Compound; Symmetry; Case; Method; Remark; Result; measured
3C-silicon carbide; -; +3.6% shear strain between [001] and [110]; GFN1-xTB (tight binding); -; "hole effective mass mh* harmonically averaged over directions 0.758 m_e; strain energy 8.069 meV per atom; tangential stress 6.375 GPa"; unstrained SiC (3C, F-43m): hole mass 0.45 m_e
rock-salt sodium fluoride; Fm-3m, #225; at 3 GPa; GGA-PBE; -; hole effective mass mh* harmonically averaged over directions 2.317 m_e; -
GaAlN2; R3m; -; GGA-PBEsol; -; hole effective mass mh* harmonically averaged over directions 0.509 m_e; -
rock-salt SrS; Fm-3m; +1.5% shear strain between [001] and [110]; GLLB-SC; -; hole effective mass mh* harmonically averaged over directions 0.643 m_e; -
HT-LCO; -; -2% biaxial strain in the (10-10) plane; GGA-PBEsol; doubtful; "hole effective mass mh* harmonically averaged over directions 3.714 m_e; ⟨σ∥⟩ (tension positive) -7.077 GPa"; -
cristobalite-type BPO4; I-4; +1.5% biaxial strain in the (001) plane, other dimensions held; r²SCAN; doubtful; hole effective mass mh* harmonically averaged over directions 3.692 m_e; -
rock-salt CaS; Fm-3m; +2.4% uniaxial strain along [001], other dimensions held; GLLB-SC; -; hole effective mass mh* harmonically averaged over directions 0.606 m_e; -
tetragonal CdZnS2; P-4m2, #115; -; r²SCAN; -; hole effective mass mh* harmonically averaged over directions 0.376 m_e; -
zinc-blende InP; F-43m; +0.75% biaxial strain in the (001) plane; GLLB-SC; -; hole effective mass mh* harmonically averaged over directions 0.173 m_e; unstrained InP (sphalerite, F-43m): hole mass 0.4 m_e
antifluorite sodium telluride; -; -; AM05; -; hole effective mass mh* harmonically averaged over directions 0.656 m_e; -
tetragonal lithium cyanamide; I4/mmm, #139; -3% biaxial strain in the (001) plane; DFT-LDA; -; "hole effective mass mh* harmonically averaged over directions 1.012 m_e; strain energy 5.451 meV per atom; ⟨σ∥⟩ (tension positive) -2.478 GPa"; -
InAl2P2Sb; I-4m2; -; GGA-PBEsol; -; "hole effective mass mh* harmonically averaged over directions 0.207 m_e; G_Hill 34.81 GPa; Young's modulus (Voigt–Reuss–Hill average) 89.07 GPa; single-crystal elastic constant C11 121.8 GPa; single-crystal elastic constant C12 28.96 GPa"; -
2H-SnS2; P-3m1; +1% biaxial strain in the (0001) plane; PBE+D3(BJ); -; "hole effective mass mh* harmonically averaged over directions 0.461 m_e; G_Hill 23.11 GPa; Young's modulus (Voigt–Reuss–Hill average) 56.86 GPa; single-crystal elastic constant C11 119.2 GPa; single-crystal elastic constant C12 30.64 GPa"; -
ceria (cerium dioxide); Fm-3m, #225; +1.5% biaxial strain in the (001) plane; MS2; -; "hole effective mass mh* harmonically averaged over directions 1.450 m_e; strain energy 6.760 meV per atom; ⟨σ∥⟩ (tension positive) 5.840 GPa"; -
ilmenite-type MgGeO3; R-3; at 4 GPa; BLYP; -; hole effective mass mh* harmonically averaged over directions 1.964 m_e; -
MgTe; F-43m; -; GGA-PBE; -; hole effective mass mh* harmonically averaged over directions 0.419 m_e; -
cristobalite-type BAsO4; I-4; -; mBJ; doubtful; hole effective mass mh* harmonically averaged over directions 2.857 m_e; -
zinc-blende AlAs; F-43m; at 6 GPa; PBE+D3; -; hole effective mass mh* harmonically averaged over directions 0.262 m_e; -
cubic zinc selenide; F-43m, #216; on the lattice of ZnS; PW91; -; hole effective mass mh* harmonically averaged over directions 0.254 m_e; unstrained ZnSe (zincblende, F-43m): hole mass 0.6 m_e (300 K)
ZnO; F-43m; +2.4% uniaxial strain along [110]; GGA-PBEsol; -; "hole effective mass mh* harmonically averaged over directions 0.317 m_e; G_Hill 39.23 GPa; Young's modulus (Voigt–Reuss–Hill average) 107.8 GPa; strain energy 2.031 meV per atom; uniaxial stress σ (positive in tension) 2.579 GPa"; "unstrained ZnO (P63mc): shear modulus 44.2 GPa, Young's modulus 123.5 GPa (bulk reference value, conventional grain size); unstrained ZnO (wurtzite, P63mc): hole mass 0.59 m_e (single value)"
defect chalcopyrite mercury gallium selenide; -; -; WC; -; hole effective mass mh* harmonically averaged over directions 0.215 m_e; -
tetragonal BAl2P2As; I-4m2, #119; -; PBE+D3; -; hole effective mass mh* harmonically averaged over directions 0.296 m_e; -
tetragonal K2BrCl; P4/mmm, #123; -; GGA-PBEsol; -; "hole effective mass mh* harmonically averaged over directions 1.359 m_e; G_Hill 8.94 GPa; Young's modulus (Voigt–Reuss–Hill average) 22.78 GPa; maximum zone-centre vibrational frequency of the computational cell 142.3 cm^-1; energy of mixing ΔE_mix (reference states: KCl and KBr, both in space group Fm-3m) 9.269 meV per atom; VRH Poisson's ratio 0.274"; -
rock-salt MgS; Fm-3m; -; GGA-PBEsol; -; hole effective mass mh* harmonically averaged over directions 0.484 m_e; -